Within r²SCAN+D3(BJ)-ATM, the (110) surface of zircon-type ScVO4 (I41/amd) (12.0 Å film) is found to have an electron affinity χ of 5.1 eV.